Calculated properties

Formula; Space group; Theory; Net magnetic moment [μB/atom]; experimental value
magnetite (ferrosoferric oxide); -; BEEF-vdW; 0.57; saturation moment per atom 0.571 μB (0 K)
manganese thiophosphate (MnPS₃); #12; DFT-LDA; 0.00; -
manganese distannide (MnSn₂); #140; AM05; 0.68; -
KYbSiS₄; #4; PBE+D3; 0.13; -